Simulation summary

## orthorhombic WCTe [#36]
PET-OMAD-S (machine-learned potential) results
remark: doubtful: it includes the strain energy of another functional's geometry
energy of formation: 0.55 eV/atom